Computed values

low-density a-InGaZnO4 (ρ = 5.24 g/cm³), metal atom (of those within 4 Å) whose 1s level changes most at interstitial H (charge +1) | r2SCAN ΔSCF (remark: not checked against measurements; a learned potential made the glass; some sites aren't minima in HSE06) | 1σ spread of the Ga 2p core-level binding-energy shift over 11 sites where that atom is Ga 0.23 eV